First-principles data

ZrCu (Pm-3m), wavelength: 633, thickness: 10 | DFT (PBE) | b* value 14 | C* 14 | solar absorptivity of a planar surface 40 % | daylight transmission through a film of thickness 10 nm 35 % | width of the hyperbolic energy window 0.00 eV
KTcO₃ (Pm3̄m, No. 221), wavelength: 633, thickness: 20 | DFT (PBEsol) | b* value -21 | C* 68 | solar absorptivity of a planar surface 36 % | daylight transmission through a film of thickness 20 nm 86 % | width of the hyperbolic energy window 0.00 eV
Pd₂Te₄Se₃ (P31m, No. 157), wavelength: 633, thickness: 10 | DFT (r2SCAN) | b* value 0.00 | C* 2 | solar absorptivity of a planar surface 22 % | T_vis (daylight, 10 nm thick film) 18 % | width of the hyperbolic energy window 0.00 eV | difference in reflectivity between polarization directions at a wavelength of 633 nm 5 points
KBaAg (Cmcm, No. 63), wavelength: 530, thickness: 10 | DFT (PBE) | b* value 7 | C* 7 | solar absorptivity of a planar surface 41 % | daylight transmission through a film of thickness 10 nm 62 % | width of the hyperbolic energy window 0.00 eV
Li2PdGa (F-43m), wavelength: 633, thickness: 10 | DFT (PBEsol) | b* value 24 | C* 25 | solar absorptivity of a planar surface 18 % | T_vis (daylight, 10 nm thick film) 56 % | width of the hyperbolic energy window 0.00 eV | difference in reflectivity between polarization directions at a wavelength of 633 nm 0 points
C14 Laves phase Na₂Ba (P6₃/mmc, No. 194), wavelength: 633, thickness: 10 | DFT (r2SCAN) | b* value 9 | C* 9 | solar absorptivity of a planar surface 27 % | T_vis (daylight, 10 nm thick film) 64 % | width of the hyperbolic energy window 0.00 eV | difference in reflectivity between polarization directions at a wavelength of 633 nm 5 points
W₂B₇ (P3̄m1, No. 164), wavelength: 633, thickness: 10 | DFT (r2SCAN) | b* value 7 | C* 7 | solar absorptivity of a planar surface 50 % | T_vis (daylight, 10 nm thick film) 25 % | width of the hyperbolic energy window 0.00 eV | difference in reflectivity between polarization directions at a wavelength of 633 nm 25 points
Zr6RuSb2 (P-62m), wavelength: 633, thickness: 10 | DFT (r2SCAN) | b* value 4 | C* 4 | solar absorptivity of a planar surface 43 % | T_vis (daylight, 10 nm thick film) 24 % | width of the hyperbolic energy window 0.00 eV | difference in reflectivity between polarization directions at a wavelength of 633 nm 2 points
CaTe₃ (Im3̄m, No. 229), wavelength: 633, thickness: 10 | DFT (PBEsol) | b* value 45 | C* 45 | solar absorptivity of a planar surface 19 % | T_vis (daylight, 10 nm thick film) 80 % | width of the hyperbolic energy window 0.00 eV | difference in reflectivity between polarization directions at a wavelength of 633 nm 0 points
half-Heusler MgPtSb (F-43m), wavelength: 633, thickness: 10 | DFT (PBEsol) | b* value -16 | C* 19 | solar absorptivity of a planar surface 43 % | T_vis (daylight, 10 nm thick film) 62 % | width of the hyperbolic energy window 0.00 eV | difference in reflectivity between polarization directions at a wavelength of 633 nm 0 points
MgPt₂Al₂ (P3̄m1, No. 164), wavelength: 633, thickness: 10 | DFT (PBEsol) | b* value -10 | C* 14 | solar absorptivity of a planar surface 40 % | T_vis (daylight, 10 nm thick film) 40 % | width of the hyperbolic energy window 0.00 eV | difference in reflectivity between polarization directions at a wavelength of 633 nm 1 points
RaAu (Pm3̄m, No. 221), wavelength: 633, thickness: 10 | DFT (PBEsol) | b* value 33 | C* 33 | solar absorptivity of a planar surface 47 % | T_vis (daylight, 10 nm thick film) 55 % | width of the hyperbolic energy window 0.00 eV | difference in reflectivity between polarization directions at a wavelength of 633 nm 0 points
Ac₂SnTe₄Se₃ (P2₁/m, No. 11), wavelength: 633, thickness: 10 | r2SCAN+rVV10 | b* value 1 | C* 5 | solar absorptivity of a planar surface 46 % | T_vis (daylight, 10 nm thick film) 60 % | width of the hyperbolic energy window 1.70 eV | difference in reflectivity between polarization directions at a wavelength of 633 nm 32 points
LuPt (Cmcm), wavelength: 633, thickness: 10 | DFT (PBEsol) | b* value 6 | C* 6 | solar absorptivity of a planar surface 43 % | T_vis (daylight, 10 nm thick film) 26 % | width of the hyperbolic energy window 0.00 eV | difference in reflectivity between polarization directions at a wavelength of 633 nm 14 points
BiGeTe (P4/nmm, No. 129), wavelength: 250, thickness: 10 | DFT (r2SCAN) | b* value 0.00 | C* 1 | solar absorptivity of a planar surface 29 % | T_vis (daylight, 10 nm thick film) 15 % | width of the hyperbolic energy window 0.00 eV | difference in reflectivity between polarization directions at a wavelength of 250 nm 8 points
Li₅BaHg₂ (R3̄m, No. 166), wavelength: 555, thickness: 10 | DFT (r2SCAN) | b* value 11 | C* 13 | solar absorptivity of a planar surface 25 % | T_vis (daylight, 10 nm thick film) 49 % | width of the hyperbolic energy window 0.00 eV | difference in reflectivity between polarization directions at a wavelength of 555 nm 5 points